First-principles data

crystal & symmetry & case & measured & functional & remark & result \\
\hline
MgCd3O4 (magnesium cadmium oxide) & No. 215 & Co interstitial & - & the study of a defect (r2SCAN, against HSE06's band edges) & - & defect formation energy (DFE) with E_F at the center of the band gap, under defect-favoring growth conditions -0.66 eV; interstitial formation energy at mid-gap (elemental reference) -0.66 eV \\
intermetallic Zr2Ga3 & No. 43 & - & - & r²SCAN & - & net magnetization 0.00 μ_B/atom \\
Zr2Ti2C3 (zirconium titanium carbide) & No. 12 & (31-1) surface plane & - & r²SCAN & - & E_surf 1.89 J m⁻² \\
stannite Cu2CdSiTe4 & - & - & - & r²SCAN & - & atomic volume 28.0 Å^3/atom \\
YbHf2Zr2N4 (ytterbium hafnium zirconium nitride) & No. 12 & - & - & r²SCAN & - & mass density 10.48 g cm⁻³; atomization energy per atom 6.76 eV/atom; density of states at the Fermi energy 0.418 per eV per atom \\
MoRu3P2 (molybdenum ruthenium phosphide) & No. 26 & - & - & r²SCAN & - & calculated bandgap energy 0.00 eV \\
HgCd4S5 (mercury cadmium sulfide) & No. 160 & - & - & HSE06 & - & net magnetization 0.00 μ_B/atom \\
TiV2C2 & R-3m & (0001) surface & - & r²SCAN & - & workfunction 4.65 eV \\
intermetallic Sc2MgHf & No. 123 & - & - & r2SCAN+rVV10 & - & mass density 5.24 g cm⁻³; energy above the convex hull of competing phases 9 meV atom⁻¹; atomization energy per atom 4.25 eV/atom; density of states at the Fermi energy 0.87 per eV per atom \\
β-FeSi2 & - & - & - & DD-r2SCANH & - & minimum direct energy gap less the fundamental gap with the dielectric-dependent hybrid DD-r²SCANH 0.07 eV \\
Ta4AlC3 MAX phase & - & - & density = 13.36 g/cm³ (β, 413 MAX phase, theoretical density from lattice parameters) & r²SCAN & - & mass density 12.78 g cm⁻³; energy above the convex hull of competing phases 4 meV atom⁻¹; atomization energy per atom 7.94 eV/atom; density of states at the Fermi energy 0.35 per eV per atom \\
PdIn36Te17Se18 & P3m1 & - & - & HSE06 & - & calculated bandgap energy 0.85 eV \\
intermetallic Zr6Ir7Ga16 & No. 225 & (210) surface plane & - & r²SCAN & - & E_surf 1.62 J m⁻² \\
Ti3Cu & P4/mmm & (102) surface & - & r²SCAN & - & E_surf 2.08 J m⁻² \\
CaNi9Si2 (calcium nickel silicide) & No. 141 & - & - & r²SCAN & - & shear elastic modulus 78 GPa; E-modulus 203 GPa \\
intermetallic Pa2Mo & No. 139 & (110) surface plane & - & r²SCAN & - & workfunction 3.59 eV \\
AgBiW2O8 (silver bismuth tungsten oxide) & No. 12 & (010) surface plane & - & HSE06, as a correction to r2SCAN+rVV10 & - & ionization energy I from DFT-HSE06 6.35 eV; electron affinity (EA) from the HSE06 hybrid functional 2.49 eV \\
intermetallic LiPd3 & No. 221 & - & - & r²SCAN & - & mass density 9.52 g cm⁻³; energy above the convex hull of competing phases 38 meV atom⁻¹; atomization energy per atom 3.72 eV/atom; density of states at the Fermi energy 1.06 per eV per atom \\
Ba2PdO3 (barium palladium oxide) & No. 71 & - & - & r²SCAN & - & ΔE_f -2.20 eV/atom \\
LaTaO4 & Pbcm & - & - & r²SCAN & - & mass density 7.67 g cm⁻³; energy above the convex hull of competing phases 19 meV atom⁻¹; atomization energy per atom 7.38 eV/atom \\
Li3Ce4O4S4 & I-42m & (114) surface & - & r²SCAN & may be polar & E_surf 0.75 J m⁻² \\
Hf5C4O & C2/m & - & - & r²SCAN & - & shear elastic modulus 184 GPa; E-modulus 440 GPa \\
Ba4Zr3TiO12 (barium zirconium titanium oxide) & No. 229 & - & - & derived from HSE06, and from the study of self-trapping (r2SCAN, with the carrier's self-interaction removed), with any spin-orbit correction & - & calculated energy gap, corrected for any spin-orbit coupling, minus the depth of the self-trapped hole (STH) state measured from the VBM 2.52 eV \\
Dy2Rh12As7 & P-3 & - & - & r²SCAN & - & atomic volume 15.7 Å^3/atom \\